formula & space group & case & theory & remark & result \\
\hline
Ag$_5$Pb$_2$O$_6$ & P$\bar{3}$1m & Cl substituting for O, 1 of 12 replaced & r2SCAN & - & unit-cell parameter a 6.119 angstrom; lattice parameter c 6.532 angstrom; average nearest-neighbor distance at the 4-coordinate dopant site 2.764 angstrom; atomic volume change ΔΩ/Ω$_0$ 6.184 % \\
La$_3$ZnAl$_3$Si$_2$ & P$\bar{6}$2m & - & SevenNet-l3i5 (machine-learned potential) & without LO-TO splitting & highest-frequency Γ mode without LO–TO splitting 225 cm^-1 \\
CaSnO$_3$ & R$\bar{3}$ & Ag substituting for Ca, 1 of 8 replaced & r2SCAN & - & unit-cell parameter a 5.495 angstrom; lattice parameter c 15.31 angstrom; average nearest-neighbor distance at the 6-coordinate dopant site 2.371 angstrom; atomic volume change ΔΩ/Ω$_0$ -0.182 % \\
MgZr$_2$N(11$\bar{2}$0) surface & R3m & film thickness 9.8 Å & TASK & - & DOS within ~0.2 eV of E$_F$ 0.641 states/eV per atom \\
BaSnF6 & R-3m & - & r2SCAN & - & mean atomic volume 15.1 Å³ per atom \\
Ca$_2$Pt$_4$NiGe$_3$ & P$\bar{4}$m2 & - & optB88-vdW & - & DOS within ~0.4 eV of E$_F$ 0.636 states/eV per atom \\
Ti$_2$PBi & P6$_3$/mmc & neutral H in an interstitial position, periodic cell with 32 atoms & r2SCAN & - & DOS within ~0.4 eV of E$_F$ 0.458 states/eV per atom \\
La2Au3ZnGa4 & P-4m2 & - & r2SCAN+SOC & - & DOS within ~0.4 eV of E$_F$ 0.433 states/eV per atom \\
V$_3$Co$_7$(1 0 0) surface & C2/m & film thickness 18.6 Å & EV93 & doubtful: the cells may be in different spin or electronic states, so their differences needn't come from the stated change & DOS within ~0.2 eV of E$_F$ 1.006 states/eV per atom \\
CdHgSSe & Pmn21 & - & PBEsol & without LO-TO splitting & highest-frequency Γ mode without LO–TO splitting 278 cm^-1 \\
W$_3$Rh$_5$ & Amm2 & neutral vacancy on the Rh sublattice (site 2 of 3), periodic cell with 32 atoms & PBEsol & - & DOS within ~0.4 eV of E$_F$ 0.780 states/eV per atom \\
HfZrTiSnS$_8$ & P2/m & - & BEEF-vdW & - & mean atomic volume 24.0 Å³ per atom \\
BaMg$_2$Au & - & (001)-oriented film, roughly 13 angstroms thick, using the ordered phase's crystallographic axes, outermost magnesium atoms replaced by indium & PBEsol & - & average nearest-neighbor distance ⟨d$_{NN}$⟩ 2.917 angstrom; thickness t measured between outermost atomic centres 11.15 angstrom; minimum distance d$_{min}$ from a substitution site to any atom in the rest of the slab 2.828 angstrom \\
NbAu$_2$Zn$_3$ & P4/mmm & neutral vacancy on the Nb sublattice, vs. pure elements, 24 atoms/cell & r2SCAN & - & ΔE$_f$ 1.91 eV \\
Zr4CoGa & P4/mcc & - & vdW-DF3-opt1 & - & DOS within ~0.4 eV of E$_F$ 1.281 states/eV per atom \\
Y$_3$Pt$_2$Ag$_3$ & P$\bar{6}$2m & - & SevenNet-0 (machine-learned potential) & - & mean atomic volume 22.5 Å³ per atom \\
Co & P6/mmm & (0001) surface, 11.2 Å film & HSE06 & doubtful: the run may have ended in a false, metastable or unconverged electronic or spin state & DOS within ~0.2 eV of E$_F$ 0.259 states/eV per atom; spin polarization around the Fermi energy -11.93 %; largest single-site spin moment (m$_{max}$) 2.167 Bohr magnetons \\
Sc3Pd2Zn & - & (110) film, about 9 Å thick, with Au for the outermost Pd & PBEsol & - & work function φ 3.75 eV \\
Co$_2$AlSi & P4/mmm & - & LDA & - & calculated energy band gap 0.00 eV \\
Rb$_2$CuVS$_4$ & Fddd & Sn substituting for vanadium, 1 of 4 replaced & PBEsol & - & cell spin magnetic moment 0.956 Bohr magnetons; largest single-site spin moment (m$_{max}$) 0.137 Bohr magnetons \\
In$_2$Ga$_2$PSb$_3$ & R$\bar{3}$m & - & r2SCAN & - & formation energy from the elements -0.01 eV atom⁻¹ \\
Sc$_4$RuAg & P4/mmm & neutral Ag-on-Sc antisite defect (next to 4 Ag and 9 Sc), vs. pure elements, 24 atoms/cell & PET-OMAD-S (machine-learned potential) & - & ΔE$_f$ -0.05 eV \\
V$_7$Ge & I4/mmm & - & PET-MAD-S 1.6 (machine-learned potential) & - & lowest zone-centre optic mode frequency (negative when imaginary) 137.0 cm^-1 \\
RaGa$_2$Br$_6$ & R3 & - & rVV10 & - & calculated energy band gap 2.68 eV \\
Ti$_3$SiCN & P$\bar{3}$m1 & neutral B in an interstitial position, vs. pure elements, 48 atoms/cell & r2SCAN & doubtful & ΔE$_f$ 0.87 eV \\
Co$_2$AuCuN & P4/mmm & - & r2SCAN & - & unit-cell parameter a 3.760 angstrom; lattice parameter c 4.056 angstrom; ρ 11.36 g/cm^3; average nearest-neighbor distance ⟨d$_{NN}$⟩ 2.065 angstrom; mean separation ⟨d⟩ between cobalt and its 2 closest neighbors 1.880 angstrom \\
HfZr4Ag & P4/mmm & - & optB88-vdW & - & DOS within ~0.4 eV of E$_F$ 1.116 states/eV per atom \\
Ta$_4$Pd(0 1 0) surface & Fmmm & film thickness 9.0 Å & PBEsol & - & DOS within ~0.2 eV of E$_F$ 0.977 states/eV per atom \\
NbRh(1 1 0) surface & Pmma & film thickness 7.8 Å & HSE06 & - & work function φ 3.95 eV \\
BaIrAs$_2$ & Cmcm & - & PET-OMAD-S (machine-learned potential) & - & modulus of rigidity (Hill average) 29.70 GPa; Hill-averaged Young's modulus 80.06 GPa; Poisson's ratio (Voigt–Reuss–Hill average) 0.348; aggregate compressional wave velocity V$_P$ 3.767 km/s; polycrystalline transverse sound velocity 1.821 km/s; Debye temperature (elastic) 216.7 K \\
sodalite-type Ca$_4$Al$_6$O$_{13}$ & - & Rh substituting for Al, 1 of 12 replaced & r2SCAN & - & average nearest-neighbor distance at the 4-coordinate dopant site 1.956 angstrom; atomic volume change ΔΩ/Ω$_0$ -1.152 % \\
LaRhNiSnSb & P4/nmm & (100) surface, 8.8 Å film & PBEsol & doubtful & DOS within ~0.2 eV of E$_F$ 0.586 states/eV per atom \\